MnRu2O6 [P-31m, trigonal]; r2SCAN+U; D_calc 6.06 g/cc; decomposition energy (negative if stable) 60 meV atom⁻¹
HfFe2 [I4/mmm]; r2SCAN; D_calc 10.53 g/cc; cohesive energy per atom 5.24 eV atom⁻¹; total DOS at the Fermi energy 0.763 per eV per atom
Ti2CrSn4 [C2/c, monoclinic]; r2SCAN; D_calc 7.24 g/cc; decomposition energy (negative if stable) 33 meV atom⁻¹; cohesive energy per atom 3.88 eV atom⁻¹; total DOS at the Fermi energy 0.45 per eV per atom
Sc3PdH4 [P4/mmm, tetragonal]; r2SCAN; D_calc 4.55 g/cc; decomposition energy (negative if stable) 14 meV atom⁻¹; cohesive energy per atom 3.97 eV atom⁻¹; total DOS at the Fermi energy 0.34 per eV per atom
LaVO4 [Cmcm, orthorhombic]; r2SCAN; D_calc 4.68 g/cc; cohesive energy per atom 6.58 eV atom⁻¹
SiO [Pmna]; r2SCAN+rVV10; D_calc 2.31 g/cc; decomposition energy (negative if stable) 435 meV atom⁻¹; cohesive energy per atom 5.69 eV atom⁻¹; vs lab value: SiO (phase not stated): density = 2.146 g/cm³ (300 K, pellets from heated, compressed Si and SiO2 mixture)
Ti2NbO5 [P-1, triclinic]; r2SCAN+U; D_calc 5.09 g/cc; decomposition energy (negative if stable) 25 meV atom⁻¹
LaBiZnO4 [Pnma], no spin; r2SCAN+rVV10; D_calc 7.04 g/cc; cohesive energy per atom 5.06 eV atom⁻¹
TiNb2Al [R-3m, rhombohedral]; r2SCAN; D_calc 6.31 g/cc; cohesive energy per atom 5.48 eV atom⁻¹; total DOS at the Fermi energy 0.889 per eV per atom
Ta2Fe6C [I4/mmm]; r2SCAN; D_calc 10.41 g/cc; decomposition energy (negative if stable) 166 meV atom⁻¹; cohesive energy per atom 5.79 eV atom⁻¹; total DOS at the Fermi energy 0.56 per eV per atom
K4(OCN)Br3 [Pnma]; SCAN; D_calc 2.51 g/cc
Li2RuTaO6 [Pc, monoclinic]; r2SCAN; D_calc 6.45 g/cc; decomposition energy (negative if stable) 21 meV atom⁻¹; cohesive energy per atom 5.64 eV atom⁻¹
Fe4CoAl5 [P4/m]; r2SCAN; D_calc 5.63 g/cc; decomposition energy (negative if stable) 37 meV atom⁻¹; cohesive energy per atom 4.40 eV atom⁻¹; total DOS at the Fermi energy 0.21 per eV per atom
AlB2-type GdB2; r2SCAN; D_calc 7.96 g/cc; decomposition energy (negative if stable) 64 meV atom⁻¹; cohesive energy per atom 5.99 eV atom⁻¹; total DOS at the Fermi energy 0.42 per eV per atom; vs lab value: density = 7.92 g/cm³ (hexagonal, theoretical density)
1T-CoS2; r2SCAN+rVV10; D_calc 4.57 g/cc; decomposition energy (negative if stable) 138 meV atom⁻¹; cohesive energy per atom 4.08 eV atom⁻¹; total DOS at the Fermi energy 0.72 per eV per atom; vs lab value: CoS2 (Pa-3): density = 4.8213 g/cm³ (300 K)
Ag2InSbO6 [P-1, triclinic]; r2SCAN+rVV10; D_calc 7.03 g/cc; decomposition energy (negative if stable) 34 meV atom⁻¹; cohesive energy per atom 4.00 eV atom⁻¹; total DOS at the Fermi energy 0.19 per eV per atom
Nb5As4 [I4/m, tetragonal]; PBEsol; D_calc 7.73 g/cc; decomposition energy (negative if stable) 44 meV atom⁻¹; total DOS at the Fermi energy 0.36 per eV per atom
Sn3Bi2 [R-3m, rhombohedral]; r2SCAN+rVV10; D_calc 8.46 g/cc; decomposition energy (negative if stable) 77 meV atom⁻¹; cohesive energy per atom 3.02 eV atom⁻¹; total DOS at the Fermi energy 0.50 per eV per atom
Mn3N [P-4m2, tetragonal]; r2SCAN; D_calc 4.87 g/cc; decomposition energy (negative if stable) 336 meV atom⁻¹; cohesive energy per atom 3.66 eV atom⁻¹; total DOS at the Fermi energy 0.34 per eV per atom
Ta2Ni5Ir2Se [I4/mmm]; r2SCAN+rVV10; D_calc 13.30 g/cc; decomposition energy (negative if stable) 13 meV atom⁻¹; cohesive energy per atom 6.37 eV atom⁻¹; total DOS at the Fermi energy 0.26 per eV per atom
CaCu5-type LaCo5 [P6/mmm, hexagonal]; r2SCAN; D_calc 8.13 g/cc; decomposition energy (negative if stable) 66 meV atom⁻¹; cohesive energy per atom 4.55 eV atom⁻¹; total DOS at the Fermi energy 0.77 per eV per atom; vs lab value: density = 7.983 g/cm³ (CaCu5 type, X-ray density)
LaNi2NO5 [P-1, triclinic]; r2SCAN+U; D_calc 5.15 g/cc; decomposition energy (negative if stable) 66 meV atom⁻¹; total DOS at the Fermi energy 0.23 per eV per atom
Be4As2S [P42/nmc, tetragonal]; r2SCAN+rVV10; D_calc 3.54 g/cc; decomposition energy (negative if stable) 36 meV atom⁻¹; cohesive energy per atom 3.99 eV atom⁻¹
Au2GeMoO6 [P21/m, monoclinic]; r2SCAN; D_calc 7.77 g/cc; decomposition energy (negative if stable) 130 meV atom⁻¹; cohesive energy per atom 4.61 eV atom⁻¹